First-principles data

crystal & symmetry & theory & unscreened Drude ħω_p [eV] & smallest eigenvalue of the unscreened plasma frequency tensor [eV] & lowest plasmon energy [eV] & −ε′/ε″ (633 nm) & solar energy absorption of an opaque layer [%] & daylight transmittance of a 10 nm film [%] \\
\hline
orthorhombic Sr₆Au₅P & Immm & DFT-r2SCAN & 3.18 & 2.56 & 9.76 & 0.30 & 48 & 45 \\